{"formula": "non-crystalline SiO2 with 4.1 surface OH groups per square nanometer", "case": "reaction O-H* + MoOCl4 → O-MoOCl3* + HCl at a full inhibitor layer of ethanol (bound by EtOH + OH* → C2H5O* + H2O; 3.4 per nm²), surface cell area 1.45 nm², p = 10 Pa", "xc": "transition-state theory on HSE06-D3(BJ)//r²SCAN+rVV10", "remark": "not checked against measurements; one patch of a glass that a learned potential made; the slab has a lower form; with estimated vibrations", "log₁₀ of the net reaction rate per surface site (s⁻¹) at 250 °C, side reactions ignored": -13.0, "log₁₀ of the net reaction rate per surface site (s⁻¹) at 400 °C, side reactions ignored": -10.4, "log₁₀ of the net reaction rate per surface site (s⁻¹) at 550 °C, side reactions ignored": -8.6}